We ran transition-state theory on r2SCAN+rVV10 (no better than guessing on published processes) on the initial uptake of bis(ethylcyclopentadienyl)ruthenium after the inhibitor trimethoxy(propyl)silane (100 Pa; a layer with a one-molecule gap in each cell wherever it stays) on amorphous WO3 with 4.1 OH per nm² (a model of tungsten's native oxide) versus methylated amorphous SiO2 (a model of SiOCH), with 2.8 Si-CH3 and 1.4 OH per nm² (precursor gas at 10 Pa) (remark: this method missed its lab check on sticking probabilities; first steps on ideal surfaces, not a film's selectivity; one patch of a glass that a learned potential made; the slab may have a lower form; this approach missed its lab check on selectivity; uptake on SiOCH may be too high; uptake on oxidised W is rough) and found that its log₁₀(r(oxidised W)/r(SiOCH)), T = 250 °C is 9.8 and its log₁₀(r(oxidised W)/r(SiOCH)), T = 350 °C is 8.2.
When tetragonal (P42/nmc) Hf0.5Zr0.5O2 with Ge on 6.25% of the cation sites (clamped to the polar phase's (001) plane at -1% biaxial strain, in its own lowest orientation, one quasi-random Hf15Zr15Ge2O64 cell) is calculated with r2SCAN+rVV10, the CN_eff(O) is 3.0 and the mean bond distance of O to its bonded neighbours is 2.091 Å.
We ran HSE on diffusion of the pair of substitutional Cr and a vacancy on Al sites in bulk corundum Al2O3 (charge -3) (remark: not checked against measurements; no finite-size charge correction) and found that its activation energy for migration is 2.98 eV.
We ran PBE0-D3(BJ) on the gas-phase reaction Ca(triaz)2 → Ca(triaz) + triaz (triaz: 1,3-diisopropyltriazenido) and found that its Ca-N bond length to the leaving ligand in the reactant is 2.328 Å, its sum of Wiberg-Mayer bond orders to the leaving ligand is 0.44, its QTAIM charge of the leaving ligand in the reactant is -0.81 e and its electronic dissociation energy to frozen fragments is 438 kJ/mol.
We ran r2SCAN+rVV10 on the reaction [C4H10O3P]* + Mo(cht)(CO)3 → [C4H10O3P]Mo(cht)(CO)2* + CO (Mo(cht)(CO)3 = tricarbonyl(cycloheptatriene)molybdenum) at a full inhibitor layer of butylphosphonic acid (bound by BuPO3H2 + OH* → PC4H10O3* + H2O; 3.4 per nm²), less one molecule per cell, on a-SiO2 (4.1 OH/nm²) (1.45 nm² periodic slab model) (remark: not checked against measurements; one patch of a glass that a learned potential made; the slab has a lower form) and found that its adsorbed-product state energy with respect to the isolated reactants is 0.41 eV.
When the (21-31) twin boundary in hcp ruthenium containing carbon impurities (interstitial solute, areal density 1.07 nm⁻²) is calculated with LAK + Landauer transport (remark: the same calculation in r2SCAN missed its lab check on pure metals' clean boundaries; may not be converged), the additional specific resistance due to the solute is -0.044 fΩ m², the Sharvin-corrected specific resistance is 0.734 fΩ m², the mean electron reflectivity is 52.7 % and the area-normalised Landauer conductance, G/A is 0.7185 ×10¹⁵ S/m².
We ran HSE06 on r2SCAN+rVV10 geometries on polar orthorhombic Hf0.5Zr0.5O2 (space group Pca2_1) with 3.12% of the cations replaced by Ga and 1.56% of the anions replaced by F (fully relaxed, one Zr16Hf15GaO63F SQS, lowest unconstrained polarization switching pathway found for 32 f.u.) (remark: not checked against measurements; its saddle is one of uniform reversal) and found that its switching barrier Eb is 47.5 meV per formula unit.
When the bond scission step MoON* → MoO* + N* on the Mo/N-terminated (001) facet of β-Mo2N is calculated with r2SCAN+rVV10//rev-vdW-DF2 (remark: this method puts whole depositions too far uphill), the ΔE_rxn (species adsorbed separately) is 0.45 eV.
We ran r2SCAN with semicore states on an O atom (bonded to 1 In and 3 Zn at 1.94 to 2.08 Å) in amorphous In-Ga-Zn-O (In:Ga:Zn = 3:1:2) (defect-free, melt-quenched sample 2) (remark: such values missed their lab check; a learned potential made the glass) and found that its nuclear quadrupole coupling constant C_Q of ¹⁷O is 2.98 MHz.
When a Ga atom (neighbours O at 1.87, 1.91, 1.95 and 2.01 Å; nearest metal Ga at 2.81 Å; 1.75 Å from the defect) with the most spin in its sphere at an O vacancy (charge +1; the missing O was bonded to 3 Ga; nearest metals Ga at 1.8 Å, Ga at 1.9 Å, Ga at 2.7 Å, Ga at 3.4 Å and Zn at 3.4 Å) in amorphous oxide of Ga and Zn in the atomic ratio 2:1 is calculated with LAK on r2SCAN geometries (remark: a learned potential made the glass; this form is never the stable one in HSE06), the s contribution to the local spin moment in the PAW sphere is 0.068 electrons, the p spin population ρp inside the atom's PAW sphere is 0.058 electrons and the d component of the site-projected spin magnetisation (PAW sphere) is 0.008 electrons.
When a vacuum-separated ZrO2 (111) slab containing 5 cation planes and constructed from the non-centrosymmetric orthorhombic structure (space group Pca2_1) (polar axis along c, 1 O per surface replaced by 2 F each, per 46 Å² cell) is calculated with one-shot HSE06 on r2SCAN+rVV10 orbitals and geometries (remark: not checked against measurements; it may have no barrier to the lower form; only metastable; the k-mesh can miss a band edge), the bulk-referenced electron affinity (positive polarization face) is 2.65 eV and the electron affinity from the bulk CBM at the negative polar surface is 3.90 eV.
When a metal with a share of the trapped electrons at an O vacancy holding one H (charge -1; with two electrons trapped on metals) in InGaZnO4 (amorphous) is calculated with LAK on r2SCAN geometries (remark: such values missed their lab check, which had only other elements; a learned potential made the glass; some sites may ionize in a larger cell; some sites aren't minima in HSE06; some sites include a lasting rearrangement of the glass; most sites are probably less stable than at charge +1), the ¹¹⁵In C_Q magnitude (mean of 36 In sites) is 294 MHz, the lower end of the range of ¹¹⁵In C_Q magnitudes at 36 indium sites is 82 MHz, the ¹¹⁵In nuclear quadrupole coupling constant C_Q (absolute value, maximum over 36 indium sites) is 526 MHz, the ¹¹⁵In NQCC (C_Q) magnitude scatter (1σ, N = 36 In sites) is 101 MHz, the mean magnitude of the ¹¹⁵In quadrupolar coupling constant C_Q over the 11 sites coordinated by 3 O is 348 MHz and the mean magnitude of the ¹¹⁵In quadrupolar coupling constant C_Q over the 16 sites coordinated by 4 O is 268 MHz.
When a W-on-Ga substitution (WGa) in CuAu-type In0.5Ga0.5As (ordered alloy, ground-state structure in each charge state) is calculated with DD-r2SCAN (remark: not checked against measurements), the relaxation volume at charge +1, Fermi level at the top of the valence band is 4.9 Å3, the Ω_rel for q = +1 with EF at the conduction-band minimum is 20.8 Å3, the ∂E^f/∂ε_biax, (001) plane, tensile ε > 0, q = +1, EF = VBM is -61 meV/% and the uniaxial-stress strain coefficient of the formation energy along [100], indexed in the tetragonal cell, tensile strain positive, q = +1, Fermi energy at the valence-band edge is -30 meV/%.
We ran vdW-DF2 on C₅H₅N on bare Rh(111) (non-dissociative adsorption, θ = 1.01 nm⁻²) and found that its shortest N_ads–Rh_surf bond distance is 2.21 Å.
When a W-on-Mo substitution (WMo) in Mo3Al (Pm-3n) is calculated with GGA-PBEsol (remark: not checked against measurements), the formation energy above that of the most favorable W site, at the Mo-rich extreme where the formation energy of a native defect falls to zero is 0.32 eV, the formation energy above that of the most favorable W site, at the Al-rich extreme where the formation energy of a native defect falls to zero is 0.00 eV and the relative formation energy of W (most stable site = 0) at chemical potentials midway between the two limits is 0.00 eV.
When the H2O* + Cl* → HCl* + OH* step on the (100) surface of CoSi with mixed Co/Si termination is calculated with harmonic transition-state theory on optB88-vdW//rev-vdW-DF2 (remark: the same calculation in rev-vdW-DF2 missed its lab check on barriers; only an estimate, as no saddle converged), the log10 of the forward rate constant in s⁻¹ at 200 °C, per site at unit coverages is 7.8, the log10 of the forward rate constant in s⁻¹ at 300 °C, per site at unit coverages is 8.5, the log10 of the forward rate constant in s⁻¹ at 400 °C, per site at unit coverages is 9.0 and the log10(k_rev/s⁻¹) at 300 °C, per site at unit coverages is 12.0.